Stillinger-Weber (force field) run on Hg3Zn3Se4Te2 (Cm), 1.5 GPa finished: lowest ω_opt(Γ) (< 0 if imaginary) = 49.07 cm⁻¹
GGA-PBEsol run on ordered Mg1.5Zn0.5SiO4 (Cm), +3% axial strain along [001] at fixed cross-section finished: lowest ω_opt(Γ) (< 0 if imaginary) = 73.63 cm⁻¹
GGA-PBEsol run on Ga5P4Sb (I-4) finished: lowest ω_opt(Γ) (< 0 if imaginary) = 89.88 cm⁻¹, average ε_∞ = 12.11, average lattice thermal conductivity at 300 K = 31.12 W/(m·K), lattice thermal conductivity perpendicular to the c axis at 300 K = 31.41 W/(m·K), κ_ph ∥ c at 300 K = 30.55 W/(m·K), mean phonon thermal conductivity κ_ph at 300 K, excluding phonon-isotope scattering = 32.70 W/(m·K)
optPBE-vdW run on ScZr2Al (P4/mmm) finished: lowest ω_opt(Γ) (< 0 if imaginary) = 160.6 cm⁻¹
PET-OMat-S (machine-learned potential) run on Ca2Pt2CoNiP4 (C222) finished: lowest ω_opt(Γ) (< 0 if imaginary) = 62.75 cm⁻¹
MACE-MPA-0 (machine-learned potential) run on AuZn4 (Immm), cell parameters taken from AuAg4 finished: lowest ω_opt(Γ) (< 0 if imaginary) = -27.50 cm⁻¹
PET-MAD-S 1.6 (machine-learned potential) run on SrCaPt2Ga (Imm2) finished: lowest ω_opt(Γ) (< 0 if imaginary) = 85.52 cm⁻¹
MACE-MPA-0 (machine-learned potential) run on ordered In0.75Ga0.25P0.75Sb0.25 (R3m), cell parameters taken from In3GaAs3Sb finished: lowest ω_opt(Γ) (< 0 if imaginary) = 41.18 cm⁻¹
BEEF-vdW run on Cu2CdGeSSe3 (Cm) finished: lowest ω_opt(Γ) (< 0 if imaginary) = 41.70 cm⁻¹
GGA-PBEsol run on BeHg3S4 (I-42m) finished: lowest ω_opt(Γ) (< 0 if imaginary) = 29.64 cm⁻¹
MACE-MPA-0 (machine-learned potential) run on RuCuZn2 (P4/mmm) finished: lowest ω_opt(Γ) (< 0 if imaginary) = 117.0 cm⁻¹
r2SCAN+D3(BJ) run on BeLiVO4 (I-4) finished: lowest ω_opt(Γ) (< 0 if imaginary) = 231.5 cm⁻¹, average ε_∞ = 3.382, long-wavelength refractive index n_∞ averaged over polarisation directions = 1.839, refractive index difference n_e − n_o = -0.010
MACE-MPA-0 (machine-learned potential) run on Be2CdZn2S5 (R3m), ε_biax = +1% in the (11-20) plane finished: lowest ω_opt(Γ) (< 0 if imaginary) = 43.07 cm⁻¹
GGA-PBEsol run on ordered TaW0.5Mo0.5 (P4/mmm) finished: lowest ω_opt(Γ) (< 0 if imaginary) = 111.7 cm⁻¹, basal-plane ρ_e-ph at 300 K = 4.685 micro-ohm cm, phonon resistivity ρ_ph parallel to c at T = 300 K = 4.903 micro-ohm cm, electron-phonon coupling strength λ = 0.267, electronic MFP λ_e (T = 300 K) = 15.86 nm
GGA-PBEsol run on TaNiGa (P-6m2) finished: lowest ω_opt(Γ) (< 0 if imaginary) = 104.0 cm⁻¹
GGA-PBEsol run on Cd2OTe (I-42d) finished: lowest ω_opt(Γ) (< 0 if imaginary) = 39.19 cm⁻¹